Simulation summary

crystal  symmetry  functional  remark  heat of formation [eV/atom]
Cs2CrF4  #139  r2SCAN+rVV10  not the ground state  -2.93
CdZr2Mo  #123  DFT (PBEsol)  -  -0.13